IGZO (space group P2/m, #10), Li–Mg complex (LiZn–MgZn), Ga and Zn ordered in rows, charge -1, atom: Li with 5 O at 1.95 to 2.45 Å, part of the defect by r2SCAN ΔSCF (remark: such values missed their lab check, which had only other elements) -> Li 1s core-level shift with respect to Li_Zn in the -1 charge state 0.03 eV, initial-state contribution to the Li 1s core-level shift relative to substitutional Li on the Zn site in charge state -1 0.03 eV, core-hole screening contribution to the Li 1s binding-energy shift with respect to substitutional Li_Zn with charge -1 0.00 eV
zincite (zinc oxide), Li–vacancy complex (LiZn–VO), charge +1, atom: Li with 3 O at 1.87 to 1.88 Å, part of the defect by HSE06 ΔSCF on r2SCAN geometries (remark: such values missed their lab check, which had only other elements) -> Li 1s core-level shift with respect to Li_Zn in the -1 charge state 1.32 eV